{"compound": "(2 2 1) LaNi4Rh surface", "space_group": "No. 65", "method": "r2SCAN", "E_vac − E_F [eV]": 3.70}
{"compound": "Pd8CuAg5Hg2", "space_group": "I4/mmm", "method": "r2SCAN", "atomic volume [Å³ per atom]": 16.1}
{"compound": "(-1 2 1) Y5TaWO12 surface", "space_group": "No. 2", "method": "r2SCAN", "specific surface energy [J/m²]": 1.26}
{"compound": "antiperovskite lithium oxychloride", "method": "r2SCAN", "atomic volume [Å³ per atom]": 11.4}
{"compound": "Zr12Si8SeS3", "space_group": "No. 59", "method": "r2SCAN", "ΔH_f [eV/atom]": -1.21}
{"compound": "Co8NiCu6", "space_group": "No. 164", "method": "r2SCAN", "remark": "the magnetic order is undecided", "magnetic moment per atom [Bohr magnetons per atom]": 1.02}
{"compound": "Lu2ZrN3", "space_group": "No. 194", "system": "O in dilute solid solution", "method": "r2SCAN", "heat of solution of oxygen on the nitrogen sublattice [eV]": -6.63, "enthalpy of solution of O substituting for N at the solubility limit [eV]": -0.54, "change in supercell volume on replacing one nitrogen atom with oxygen [Å3]": -0.9}
{"compound": "NASICON-type silver titanium phosphate", "method": "HSE06", "magnetic moment per atom [Bohr magnetons per atom]": 0.00}
{"compound": "Pt5Hg2Al", "space_group": "No. 123", "method": "r2SCAN", "atomic volume [Å³ per atom]": 16.2}
{"compound": "PbSnO4", "space_group": "No. 60", "method": "HSE06", "calculated E_g [eV]": 0.90}
{"compound": "CdGeO3 ilmenite", "space_group": "R-3", "system": "(0001) surface", "method": "r2SCAN", "IP [eV]": 5.81}
{"compound": "(2 0 1) Sb3AsS4Br4 surface", "space_group": "No. 1", "method": "r2SCAN+rVV10", "specific surface energy [J/m²]": 0.22}
{"compound": "LaRhGe", "space_group": "P4/nmm", "system": "no spin", "method": "r2SCAN", "ΔH_f [eV/atom]": -0.93}
{"compound": "CsLiO", "space_group": "No. 64", "method": "HSE06", "calculated minimum direct band gap [eV]": 2.43, "calculated band-gap energy (incl. SOC) [eV]": 2.40, "calculated density [g cm⁻³]": 3.66, "energy relative to competing phases [meV/atom]": 23}
{"compound": "chalcopyrite CuInS2", "space_group": "I-42d", "system": "(102) surface", "method": "r2SCAN", "specific surface energy [J/m²]": 0.57}
{"compound": "Sr7Ge2Te3", "space_group": "No. 12", "method": "HSE06", "calculated minimum direct band gap [eV]": 0.54, "calculated band-gap energy (incl. SOC) [eV]": 0.46}
{"compound": "ZrOs2", "space_group": "P63/mmc", "system": "(10-10) surface", "method": "r2SCAN", "E_vac − E_F [eV]": 3.94}
{"compound": "(1 0 0) Sc3AsS3 surface", "space_group": "No. 214", "method": "r2SCAN", "specific surface energy [J/m²]": 0.59}
{"compound": "InAsS4", "space_group": "No. 82", "method": "r2SCAN+rVV10", "bulk modulus B [GPa]": 23}
{"compound": "CaSnN2", "space_group": "R-3m", "method": "r2SCAN+U ΔSCF, scaled to measurement", "predicted lowest Ce³⁺ 4f → 5d excitation energy [eV]": 2.07}
{"compound": "Co2Pt3Ga", "space_group": "Cmmm", "method": "r2SCAN", "remark": "the magnetic order is undecided", "site magnetic moment (max.) [Bohr magnetons]": 2.14, "μ_0M_s [T]": 0.65, "spin polarization ratio at the Fermi energy (absolute value) [%]": 51, "energy change from FM to the most stable non-FM ordering [meV per magnetic atom]": -1}
{"compound": "Cu2V2O7", "space_group": "Cmcm", "method": "r2SCAN+U+rVV10", "magnetic moment per atom [Bohr magnetons per atom]": 0.00}
{"compound": "MgZn3O4", "space_group": "Cm", "method": "r2SCAN", "magnetic moment per atom [Bohr magnetons per atom]": 0.00}
{"compound": "Ba2CeO4", "space_group": "No. 55", "method": "r2SCAN", "atomic volume [Å³ per atom]": 18.6}